Simulation summary

Task: estimate the r2SCAN result for monoclinic SiS2 (space group C2, no. 5).
Answer: calculated minimum direct energy gap 2.840 eV

Q: What does PET-MAD-S 1.6 (machine-learned potential) give for trigonal PbGe2S3 (space group P-3m1, no. 164)?
A: The incompressibility is 61 GPa.

Task: estimate the PBEsol result for monoclinic BiBaO3 (space group C2/m, no. 12) (+1.5% biaxial strain in the (001) plane).
Answer: D(E) averaged from about 0.2 eV below to about 0.2 eV above EF 0.041 states/eV per atom, energy relative to the unstrained structure 3.544 meV/atom and avg. in-plane stress (+ = tension) 2.477 GPa

Task: estimate the HSE06@PBE result for triclinic ordered W0.5Mo0.5Te0.5Se1.5 (space group P1, no. 1).
Answer: calculated band gap 1.26 eV

Q: What does PBEsol give for orthorhombic NiPdCoFe (space group Pmmm, no. 47) (+1.2% shear strain between [001] and [100])?
A: The D(E) averaged from about 0.2 eV below to about 0.2 eV above EF is 0.727 states/eV per atom, the spin polarization near EF is -61.18 %, the maximum site-projected spin moment is 2.848 μB, the energy relative to the unstrained structure is 0.704 meV/atom and the shear stress is 1.621 GPa.

Task: estimate the PBE result for orthorhombic ordered Ba0.5Sr0.5TiO3 (space group Amm2, no. 38).
Answer: a-axis length 7.918 Å, lattice constant b 5.692 Å, c-axis length 5.727 Å, ρ 5.362 g/cm^3, avg. NN distance rNN 2.062 Å and minimum first-shell distance around Sr 2.663 Å

Q: What does PW91 give for hexagonal InTa2C (space group P6_3/mmc, no. 194)?
A: The average volume per atom is 15.9 A^3/atom.

Task: estimate the LDA result for zinc-blende AlP (-4.5% uniaxial strain along [110]).
Answer: calculated minimum direct energy gap 2.783 eV
Experiment gives unstrained AlP (zincblende, F-43m) a smallest direct gap of 3.62 eV (298 K).